- tetragonal Cu2Mn2N [P4/mmm]: PET-OMat-S (machine-learned potential) atomic volume 11.8 Å³/atom
- monoclinic Ag2Au3In2 [C2/m]: MACE-MPA-0 (machine-learned potential) atomic volume 20.2 Å³/atom
- tetragonal AlAuTa2 [P4/mmm]: MACE-MPA-0 (machine-learned potential) atomic volume 17.0 Å³/atom
- orthorhombic Ag2AsCs4P [Amm2]: PBEsol atomic volume 34.2 Å³/atom
- CaLaPTe [R3m]: SevenNet-0 (machine-learned potential) atomic volume 30.1 Å³/atom
- rhombohedral BiGeScTe4 [R3m]: rev-vdW-DF2 atomic volume 30.5 Å³/atom
- PbFCl-type FNdSe: r2SCAN atomic volume 19.3 Å³/atom
- ZnCdHgS3 [Cc]: PET-OMat-S (machine-learned potential) atomic volume 24.2 Å³/atom